Computed values

Crystal, Functional, Si 2p binding energy shift of the left atom [eV], Si 2p chemical shift for the right-hand atom [eV]
H3CO–Si–CH2–Si–NH2 dimers at +1% strain, "Quantum ESPRESSO (PBE, equivalent core)", 1.16, 0.72
F–Si(O)(O)–Si–CH3 dimers at +1% strain, "VASP (PBE, initial state)", 1.59, -0.04